Mg2CdZnO4 (space group Pm) | MACE-MPA-0 (machine-learned potential) | VRH shear modulus G: 32.64 GPa | VRH-averaged elastic modulus E: 88.41 GPa | Voigt-Reuss-Hill Poisson ratio ν_VRH: 0.354 | polycrystalline longitudinal sound velocity: 5.656 km/s | shear sound speed (polycrystalline): 2.686 km/s | Θ_D (elastic): 379.4 K
(100) Ag2SnTe3 surface (space group Imm2), 9.1 Å thin film | SevenNet-0 (machine-learned potential) | γ_surf: 0.2 J/m^2
(100) AlAsIn2P2 surface (space group Imm2), 8.3 Å thin film | GGA-PBE | γ_surf: 0.6 J/m^2
PtTe2 (space group P-3m1), neutral Pt interstitial, 27-atom cell | PBE+D3(BJ) | largest atomic shift in the host crystal: 0.209 angstrom
CdO4Zn3 (space group P3m1), P_O (site 2 of 4), 1 in every 16 substituted | SevenNet-0 (machine-learned potential) | ΔE_sub: 3.8 eV
Br6Mg2V (space group P-31m), Se_Br, doped with 16.7% selenium | LAK | calculated largest energy gap near the Fermi level: 1.132 eV | calculated electronic gap between occupied and empty levels: 0.829 eV
Al2SeTe (space group R3m), 2D form, thickness of 2 layers | r²SCAN+rVV10 (remark: doubtful) | conduction band minimum below the vacuum level: 3.7 eV
MgCd3O4 (space group Amm2), (010) surface, 4.3 Å film | LDA | calculated E_g: 0.0 eV
Co3NiSi8 (space group Pmmm), neutral Co vacancy (site 1 of 2), 24-atom cell | GGA-PBEsol | average outward breathing displacement of the defect's nearest neighbours: -0.069 angstrom | largest atomic shift in the host crystal: 0.110 angstrom
SiAl2 (space group P-3m1), neutral Al-on-Si antisite, 27-atom cell, Al-rich | WC | ΔE_f: -0.1 eV
CuPt-type As2GaIn, neutral V_As (next to 1 Ga and 3 In), supercell size: 28 atoms | LDA | calculated largest energy gap near the Fermi level: 0.341 eV | calculated electronic gap between occupied and empty levels: 0.000 eV [experiment: Ga0.5In0.5As (alloy): band gap = 0.8 eV (polycrystal, 100 K, direct, n = 5e16 to 2.5e18 cm-3, photoconductivity)]
Mg2AsCl (space group R3m), (11-20) surface, 4.4 Å film | HSE | conduction band minimum below the vacuum level: 3.4 eV
Ge3Ti5 (space group P63/mcm), neutral V_Ti (8-fold site), supercell size: 32 atoms | optB88-vdW | DOS within ~0.4 eV of E_F: 0.811 states/eV per atom
(11-20) AsGaILi surface (space group R3m), 10.4 Å thin film | GGA-PBE | mean nearest-neighbor separation: 2.563 angstrom | extent of the slab's atomic coordinates along the surface normal: 9.059 angstrom | minimum nearest-neighbour distance: 2.375 angstrom
GeS3SeSn (space group P1), As_S (site 1 of 3), 1 in every 18 substituted | LDA | M_tot per cell: 1 μB | maximum site-projected spin moment: 0.738 μB
SSe3W2 (space group Cm) | HSE06@PBE | calculated E_g^dir: 1.790 eV